Relaxed structures from a DFT study of interstitial Zn at the Ga core of the 90° Shockley partial in GaSb (F-43m)

They can include metastable forms and reference structures, such as a clean host or a free molecule. Learned potentials proposed many of the starting structures, and made any amorphous part.

The defect in the dipole's cell (Ga288Sb288Zn), relaxed in r2SCAN:
577
Lattice="21.2393 -21.3152 0.0118 23.7565 21.3152 -0.032 0 0 17.3492" pbc="T T T"
Sb 16.972 -14.639 0.006
Ga 19.481 -13.749 0.009
Sb 11.889 -11.09 0.009
Sb 19.441 -11.088 0.004
Ga 14.416 -10.169 0.005
Ga 21.949 -10.208 0.002
Sb 21.982 -7.549 0.002
Ga 16.957 -6.671 0.01
Ga 24.489 -6.661 -0.002
Ga 31.917 -6.706 0.012
Sb 31.965 -4.056 0.012
Sb 9.219 -3.982 0.013
Sb 24.611 -4 -0.003
Ga 4.136 -3.114 0.008
Ga 19.648 -3.118 -0.003
Ga 27.12 -3.102 -0.01
Sb 20.021 -0.47 -0.009
Ga 1.207 0.447 0.021
Sb 22.858 3.099 -0.008
Sb 38.35 3.061 0.002
Sb 15.526 3.243 -0.008
Ga 25.381 4.007 -0.008
Ga 40.846 4.018 -0.014
Ga 18.008 4.056 -0.006
Sb 33.101 6.603 0.019
Sb 18.069 6.687 -0.001
Sb 25.501 6.664 -0.006
Ga 28.022 7.544 -0.001
Ga 35.63 7.533 -0.01
Ga 20.554 7.562 -0.007
Sb 20.574 10.207 -0.003
Sb 28.062 10.207 -0.004
Ga 15.609 11.042 0.021
Ga 23.061 11.103 -0.011
Ga 30.58 11.092 0.007
Sb 23.019 13.758 -0.013
Sb 30.548 13.762 -0.002
Ga 18.053 14.569 -0.019
Ga 25.511 14.648 -0.016
Sb 25.398 17.306 -0.024
Ga 20.4 18.179 -0.02
Sb 3.744 -0.459 0.075
Ga 8.575 0.449 0.063
Ga 33.075 3.911 0.066
Sb 15.582 13.678 0.063
Ga 34.465 -3.265 0.185
Ga 15.026 0.674 0.309
Sb 34.985 -0.686 0.691
Ga 12.744 0.695 1.309
Sb 37.622 -0.66 1.915
Sb 13.232 -3.88 1.993
Sb 11.883 3.149 2.025
Sb 30.626 -11.105 2.139
Ga 13.197 -6.589 2.074
Ga 15.864 -3.064 2.135
Sb 31.105 -0.501 2.118
Sb 23.733 -0.45 2.146
Ga 26.283 0.457 2.089
Ga 42.509 0.469 2.136
Sb 26.639 3.103 2.148
Ga 7.021 4.051 2.123
Ga 14.292 4.151 2.124
Ga 9.414 7.583 2.09
Sb 21.649 17.283 2.147
Ga 24.116 18.19 2.145
Sb 18.386 -18.196 2.174
Ga 20.875 -17.295 2.178
Sb 20.75 -14.643 2.172
Sb 28.186 -14.626 2.15
Ga 15.661 -13.8 2.18
Ga 23.241 -13.756 2.169
Sb 15.654 -11.117 2.17
Sb 23.2 -11.102 2.166
Ga 33.125 -10.292 2.154
Ga 10.631 -10.169 2.183
Ga 18.175 -10.212 2.18
Ga 25.689 -10.207 2.167
Sb 33.113 -7.667 2.16
Sb 25.715 -7.556 2.164
Sb 10.64 -7.473 2.169
Sb 18.22 -7.539 2.183
Ga 20.743 -6.666 2.178
Ga 28.208 -6.678 2.156
Sb 5.431 -3.979 2.191
Sb 20.867 -4.001 2.178
Sb 28.303 -4.022 2.158
Ga 38.002 -3.275 2.164
Ga 30.796 -3.159 2.183
Ga 7.959 -3.073 2.245
Ga 23.392 -3.099 2.163
Ga 10.473 -1.34 2.198
Sb 16.442 -0.447 2.229
Ga 18.93 0.445 2.193
Ga 5.008 0.482 2.226
Sb 4.576 3.121 2.161
Sb 19.156 3.1 2.167
Ga 36.935 3.861 2.164
Ga 21.652 3.999 2.164
Ga 29.209 3.965 2.156
Sb 29.298 6.639 2.158
Sb 36.886 6.568 2.151
Sb 21.765 6.653 2.163
Sb 14.354 6.759 2.163
Ga 31.843 7.503 2.201
Ga 16.85 7.559 2.169
Ga 24.263 7.558 2.163
Sb 16.855 10.19 2.184
Sb 24.302 10.216 2.162
Sb 31.872 10.197 2.174
Ga 19.331 11.084 2.166
Ga 26.807 11.108 2.162
Sb 19.289 13.729 2.166
Sb 26.778 13.771 2.16
Ga 21.762 14.631 2.157
Ga 29.286 14.668 2.165
Sb 23.77 20.848 2.154
Ga 35.587 -6.82 2.272
Sb 34.289 3.007 2.288
Sb 35.559 -4.19 2.372
Sb 7.616 -0.374 2.417
Ga 33.55 0.442 2.607
Sb 12.748 -0.397 3.911
Sb 41.224 -0.469 4.241
Ga 29.874 0.446 4.238
Ga 38.65 0.449 4.198
Ga 10.669 4.103 4.223
Sb 10.655 6.73 4.243
Sb 22.123 -18.208 4.346
Sb 16.972 -14.659 4.341
Sb 24.477 -14.653 4.34
Ga 19.482 -13.765 4.341
Ga 26.956 -13.769 4.333
Sb 19.449 -11.105 4.339
Sb 26.906 -11.125 4.33
Ga 29.387 -10.257 4.313
Ga 14.4 -10.166 4.327
Ga 21.956 -10.22 4.337
Sb 21.995 -7.561 4.337
Sb 29.382 -7.625 4.324
Sb 14.413 -7.471 4.303
Ga 31.881 -6.853 4.328
Ga 24.494 -6.662 4.333
Ga 16.962 -6.622 4.349
Sb 31.881 -4.237 4.326
Sb 24.61 -4.006 4.327
Ga 19.626 -3.094 4.344
Ga 27.114 -3.111 4.323
Ga 12.114 -3.038 4.255
Sb 27.386 -0.457 4.299
Ga 1.238 0.455 4.327
Sb 15.451 3.124 4.272
Sb 22.873 3.101 4.329
Sb 38.319 3.092 4.316
Sb 8.207 3.209 4.317
Ga 17.942 3.993 4.331
Ga 25.398 4.003 4.32
Ga 40.844 3.999 4.305
Sb 18.042 6.642 4.337
Sb 25.517 6.666 4.324
Ga 20.53 7.533 4.33
Ga 35.633 7.506 4.332
Ga 13.127 7.596 4.331
Ga 28.04 7.556 4.323
Sb 13.117 10.218 4.336
Sb 20.562 10.183 4.33
Sb 28.088 10.229 4.324
Ga 23.047 11.089 4.331
Ga 30.612 11.133 4.333
Sb 23.008 13.745 4.328
Sb 30.615 13.822 4.326
Ga 18.051 14.591 4.343
Ga 25.498 14.636 4.326
Sb 25.378 17.292 4.317
Ga 20.407 18.195 4.311
Ga 24.593 -17.299 4.353
Sb 11.885 -11.111 4.35
Ga 9.393 -6.545 4.356
Sb 39.215 -4.077 4.359
Sb 17.052 -3.946 4.36
Sb 9.41 -3.828 4.395
Ga 4.106 -3.124 4.352
Sb 3.746 -0.465 4.351
Sb 20 -0.447 4.418
Ga 22.548 0.45 4.355
Ga 15.251 0.462 4.386
Sb 30.437 3.061 4.354
Sb 33.094 6.592 4.403
Ga 15.618 11.027 4.362
Sb 15.601 13.653 4.403
Ga 34.29 -3.292 4.538
Ga 33.058 3.897 4.463
Ga 8.792 0.641 4.692
Sb 33.803 -0.699 5.062
Ga 11.087 0.63 5.693
Sb 31.152 -0.674 6.258
Sb 37.665 -0.508 6.431
Ga 42.487 0.45 6.416
Sb 11.821 3.129 6.363
Ga 9.426 7.572 6.432
Sb 18.36 -18.212 6.51
Ga 20.855 -17.312 6.514
Sb 20.739 -14.656 6.514
Sb 28.189 -14.621 6.513
Ga 23.233 -13.769 6.513
Ga 15.707 -13.747 6.508
Sb 15.677 -11.078 6.493
Sb 23.19 -11.114 6.509
Sb 30.63 -11.108 6.48
Ga 33.116 -10.255 6.516
Ga 10.631 -10.181 6.524
Ga 18.198 -10.203 6.506
Ga 25.679 -10.224 6.498
Sb 25.701 -7.575 6.502
Sb 33.108 -7.63 6.525
Sb 10.639 -7.486 6.531
Sb 18.234 -7.54 6.501
Ga 20.757 -6.664 6.502
Ga 28.192 -6.715 6.496
Ga 13.181 -6.58 6.497
Sb 28.254 -4.072 6.499
Sb 5.42 -4.013 6.511
Sb 20.882 -4.006 6.499
Sb 13.239 -3.885 6.52
Ga 30.742 -3.274 6.475
Ga 37.961 -3.173 6.506
Ga 7.914 -3.065 6.532
Ga 23.407 -3.105 6.498
Sb 23.758 -0.458 6.512
Ga 4.857 0.452 6.549
Ga 26.264 0.475 6.49
Sb 4.593 3.112 6.504
Sb 19.132 3.088 6.503
Sb 26.62 3.118 6.5
Ga 14.306 4.001 6.462
Ga 21.642 3.984 6.494
Ga 29.17 4.003 6.493
Ga 37.042 3.987 6.524
Ga 7.041 4.058 6.515
Sb 14.329 6.649 6.479
Sb 21.76 6.645 6.498
Sb 29.283 6.666 6.502
Sb 36.953 6.654 6.5
Ga 16.817 7.52 6.506
Ga 24.262 7.543 6.493
Ga 31.821 7.542 6.539
Sb 16.841 10.161 6.528
Sb 24.301 10.202 6.495
Sb 31.863 10.222 6.514
Ga 19.324 11.053 6.499
Ga 26.807 11.09 6.494
Sb 19.295 13.698 6.496
Sb 26.774 13.752 6.49
Ga 21.758 14.637 6.493
Ga 29.282 14.642 6.492
Sb 21.651 17.295 6.486
Ga 24.122 18.2 6.487
Sb 23.793 20.861 6.462
Ga 35.595 -6.807 6.576
Sb 35.566 -4.177 6.645
Ga 15.83 -3.019 6.558
Sb 7.335 -0.447 6.614
Ga 18.695 0.446 6.58
Sb 34.522 3.06 6.633
Sb 16.092 -0.357 6.743
Ga 35.238 0.488 6.942
Sb 11.07 -0.429 8.201
Ga 30.139 0.448 8.54
Ga 10.685 4.085 8.55
Ga 29.411 -10.213 8.648
Sb 14.449 -7.525 8.643
Ga 11.717 -3.021 8.576
Sb 27.555 -0.461 8.591
Sb 41.383 -0.472 8.624
Ga 38.901 0.434 8.551
Sb 30.475 3.089 8.633
Sb 10.648 6.71 8.598
Ga 13.132 7.554 8.642
Sb 22.119 -18.211 8.683
Ga 24.593 -17.311 8.681
Sb 24.487 -14.656 8.678
Sb 16.976 -14.645 8.681
Ga 19.484 -13.753 8.684
Ga 26.954 -13.725 8.669
Sb 11.885 -11.101 8.7
Sb 19.446 -11.092 8.681
Sb 26.921 -11.084 8.669
Ga 14.413 -10.203 8.671
Ga 21.954 -10.21 8.677
Sb 21.99 -7.55 8.677
Sb 29.427 -7.568 8.665
Ga 16.988 -6.658 8.675
Ga 24.495 -6.661 8.672
Ga 31.918 -6.706 8.687
Ga 9.312 -6.639 8.706
Sb 31.965 -4.056 8.686
Sb 39.205 -4.106 8.651
Sb 9.215 -3.972 8.706
Sb 17.112 -3.994 8.676
Sb 24.612 -4 8.673
Ga 4.143 -3.11 8.694
Ga 19.661 -3.116 8.675
Ga 27.122 -3.102 8.665
Sb 20.021 -0.468 8.676
Ga 1.227 0.446 8.703
Ga 8.603 0.427 8.749
Ga 22.532 0.453 8.656
Sb 8.269 3.103 8.655
Sb 22.859 3.1 8.668
Sb 38.35 3.06 8.678
Sb 15.524 3.232 8.669
Ga 33.075 3.91 8.742
Ga 25.382 4.008 8.668
Ga 40.848 4.013 8.661
Ga 18.002 4.054 8.671
Sb 33.1 6.602 8.697
Sb 18.068 6.685 8.675
Sb 25.502 6.664 8.669
Ga 28.024 7.544 8.674
Ga 35.632 7.521 8.669
Ga 20.553 7.562 8.667
Sb 13.124 10.18 8.652
Sb 20.574 10.207 8.672
Sb 28.065 10.207 8.671
Ga 15.608 11.043 8.695
Ga 23.061 11.104 8.663
Ga 30.584 11.091 8.687
Sb 15.581 13.678 8.738
Sb 23.02 13.759 8.66
Sb 30.557 13.761 8.672
Ga 18.052 14.57 8.656
Ga 25.511 14.65 8.659
Sb 25.405 17.307 8.654
Ga 20.4 18.178 8.656
Sb 3.769 -0.454 8.763
Ga 34.464 -3.265 8.859
Ga 14.959 0.674 9.011
Sb 34.984 -0.686 9.366
Ga 12.665 0.665 9.995
Sb 37.621 -0.66 10.59
Sb 13.231 -3.878 10.693
Sb 11.882 3.153 10.685
Sb 20.752 -14.644 10.849
Sb 28.188 -14.625 10.822
Ga 15.661 -13.8 10.85
Ga 23.244 -13.758 10.843
Sb 15.654 -11.117 10.847
Sb 23.201 -11.103 10.842
Sb 30.626 -11.102 10.812
Ga 33.125 -10.291 10.829
Ga 25.69 -10.209 10.84
Sb 33.113 -7.666 10.835
Sb 25.715 -7.557 10.84
Ga 20.743 -6.665 10.846
Ga 28.208 -6.679 10.832
Ga 13.203 -6.577 10.791
Sb 28.303 -4.022 10.833
Ga 38.001 -3.275 10.839
Ga 15.857 -3.058 10.823
Ga 23.394 -3.1 10.839
Sb 31.105 -0.502 10.793
Sb 23.735 -0.45 10.822
Ga 26.284 0.457 10.764
Ga 42.512 0.469 10.811
Sb 4.592 3.095 10.838
Sb 19.153 3.097 10.841
Sb 26.64 3.103 10.823
Ga 36.935 3.861 10.839
Ga 21.648 3.997 10.839
Ga 29.21 3.966 10.832
Ga 7.025 4.053 10.788
Ga 14.291 4.149 10.8
Sb 29.298 6.64 10.834
Sb 36.886 6.568 10.831
Sb 21.764 6.652 10.837
Sb 14.354 6.757 10.836
Ga 9.415 7.587 10.761
Ga 16.849 7.559 10.844
Ga 24.262 7.558 10.837
Sb 24.303 10.216 10.836
Ga 19.331 11.084 10.841
Ga 26.808 11.109 10.836
Sb 19.289 13.73 10.84
Sb 26.782 13.772 10.83
Ga 21.763 14.631 10.832
Ga 29.289 14.671 10.841
Sb 21.65 17.284 10.822
Ga 24.118 18.19 10.82
Sb 23.775 20.848 10.829
Sb 18.388 -18.196 10.85
Ga 20.877 -17.295 10.853
Ga 10.631 -10.163 10.876
Ga 18.175 -10.212 10.851
Sb 10.645 -7.467 10.869
Sb 18.22 -7.54 10.859
Ga 35.587 -6.819 10.947
Sb 5.454 -3.978 10.869
Sb 20.869 -4.001 10.858
Ga 30.796 -3.159 10.858
Ga 7.966 -3.042 10.92
Sb 16.418 -0.44 10.91
Ga 18.908 0.442 10.872
Ga 5.075 0.452 10.915
Ga 31.844 7.505 10.88
Sb 16.855 10.19 10.858
Sb 31.873 10.199 10.854
Sb 35.558 -4.189 11.047
Sb 34.289 3.007 10.964
Sb 7.663 -0.375 11.075
Ga 33.549 0.443 11.283
Sb 12.681 -0.385 12.518
Ga 12.097 -2.977 12.925
Sb 41.222 -0.469 12.912
Ga 29.874 0.446 12.913
Ga 38.649 0.45 12.871
Sb 15.443 3.1 12.94
Ga 10.672 4.111 12.879
Sb 10.656 6.737 12.915
Sb 22.127 -18.207 13.02
Ga 24.601 -17.306 13.019
Sb 16.969 -14.653 13.016
Sb 24.48 -14.658 13.013
Ga 19.479 -13.761 13.014
Ga 26.957 -13.769 13.005
Sb 11.89 -11.1 13.037
Sb 19.444 -11.101 13.015
Sb 26.906 -11.125 13.005
Ga 29.388 -10.258 12.989
Ga 21.951 -10.217 13.009
Ga 14.402 -10.133 12.992
Sb 21.987 -7.559 13.011
Sb 29.381 -7.626 13
Sb 14.396 -7.458 13.009
Ga 31.88 -6.853 13.004
Ga 24.489 -6.664 13.007
Ga 16.933 -6.633 13.012
Sb 31.88 -4.237 13.001
Sb 39.214 -4.077 13.033
Sb 17.045 -3.953 13.041
Sb 24.61 -4.007 13.003
Sb 9.423 -3.809 13.039
Ga 4.114 -3.125 13.024
Ga 19.614 -3.096 13.02
Ga 27.113 -3.112 12.999
Sb 3.756 -0.464 13.02
Sb 27.387 -0.458 12.974
Ga 22.545 0.449 13.028
Ga 1.247 0.456 12.999
Sb 22.872 3.1 13.003
Sb 30.437 3.061 13.029
Sb 38.319 3.094 12.991
Sb 8.202 3.231 12.993
Ga 17.93 3.983 13.002
Ga 25.397 4.003 12.994
Ga 40.842 4.005 12.978
Sb 18.038 6.636 13.01
Sb 25.516 6.666 12.998
Ga 20.527 7.529 13.004
Ga 35.632 7.519 13.01
Ga 13.129 7.597 13.003
Ga 28.039 7.557 12.998
Sb 13.118 10.219 13.01
Sb 20.561 10.181 13.003
Sb 28.087 10.229 12.998
Ga 15.619 11.028 13.036
Ga 23.046 11.088 13.005
Ga 30.611 11.138 13.013
Sb 23.009 13.744 13.001
Sb 30.615 13.826 12.997
Ga 18.052 14.591 13.018
Ga 25.499 14.635 12.997
Sb 25.384 17.291 12.99
Ga 20.406 18.195 12.984
Ga 9.39 -6.531 13.063
Sb 19.998 -0.449 13.088
Ga 15.159 0.432 13.053
Ga 33.059 3.899 13.139
Sb 33.095 6.594 13.08
Sb 15.602 13.654 13.077
Ga 34.289 -3.292 13.213
Ga 8.742 0.658 13.347
Sb 33.803 -0.698 13.738
Ga 11.053 0.706 14.268
Sb 31.152 -0.674 14.933
Sb 11.823 3.155 15.034
Sb 13.239 -3.902 15.14
Ga 30.742 -3.275 15.15
Sb 37.665 -0.507 15.105
Ga 42.483 0.453 15.087
Ga 14.315 4.004 15.123
Ga 9.429 7.569 15.109
Sb 23.788 20.861 15.126
Sb 18.358 -18.208 15.183
Ga 20.854 -17.308 15.185
Sb 20.736 -14.653 15.187
Sb 28.187 -14.612 15.19
Ga 23.23 -13.765 15.181
Ga 15.704 -13.732 15.183
Sb 15.666 -11.065 15.168
Sb 23.187 -11.111 15.181
Sb 30.632 -11.11 15.156
Ga 33.117 -10.255 15.19
Ga 18.187 -10.194 15.18
Ga 25.677 -10.225 15.172
Ga 10.611 -10.143 15.195
Sb 25.697 -7.576 15.177
Sb 33.108 -7.63 15.2
Sb 10.669 -7.468 15.2
Sb 18.218 -7.532 15.175
Ga 20.741 -6.666 15.177
Ga 28.19 -6.716 15.171
Zn 13.167 -6.56 15.165
Sb 28.254 -4.072 15.174
Sb 5.425 -4.015 15.182
Sb 20.877 -4.007 15.172
Ga 37.961 -3.172 15.181
Ga 7.926 -3.074 15.176
Ga 23.402 -3.107 15.173
Ga 15.792 -3.011 15.224
Sb 23.757 -0.459 15.184
Ga 4.85 0.453 15.226
Ga 18.696 0.451 15.246
Ga 26.262 0.473 15.164
Sb 4.592 3.113 15.18
Sb 19.133 3.091 15.174
Sb 26.618 3.116 15.174
Ga 21.643 3.987 15.168
Ga 29.168 4.001 15.167
Ga 37.042 3.992 15.198
Ga 7.035 4.07 15.188
Sb 21.76 6.646 15.172
Sb 14.332 6.652 15.152
Sb 29.279 6.663 15.177
Sb 36.953 6.659 15.174
Ga 16.819 7.522 15.179
Ga 24.262 7.543 15.167
Ga 31.814 7.541 15.214
Sb 16.842 10.163 15.202
Sb 24.301 10.202 15.17
Sb 31.86 10.217 15.188
Ga 19.325 11.053 15.173
Ga 26.806 11.09 15.168
Sb 19.296 13.698 15.171
Sb 26.772 13.752 15.164
Ga 21.76 14.637 15.167
Ga 29.28 14.639 15.162
Sb 21.65 17.295 15.158
Ga 24.121 18.2 15.156
Ga 35.595 -6.807 15.251
Sb 35.566 -4.177 15.32
Sb 7.329 -0.455 15.282
Sb 34.522 3.061 15.308
Sb 16.101 -0.358 15.386
Ga 35.239 0.489 15.616
Sb 11.097 -0.382 16.843
Ga 11.736 -3.032 17.169
Ga 30.138 0.448 17.215
Ga 38.901 0.434 17.225
Ga 10.69 4.08 17.231
Ga 24.583 -17.3 17.347
Sb 24.482 -14.647 17.349
Ga 26.951 -13.723 17.347
Sb 26.919 -11.082 17.345
Ga 29.411 -10.215 17.323
Sb 29.427 -7.57 17.339
Sb 14.431 -7.511 17.276
Ga 9.307 -6.66 17.336
Sb 39.205 -4.106 17.325
Sb 17.101 -4.002 17.332
Sb 27.553 -0.461 17.266
Sb 41.384 -0.471 17.296
Ga 22.531 0.452 17.327
Sb 8.263 3.12 17.332
Sb 30.475 3.089 17.307
Sb 10.65 6.707 17.277
Ga 13.133 7.553 17.316
Sb 13.124 10.179 17.326
Sb 22.113 -18.209 17.355
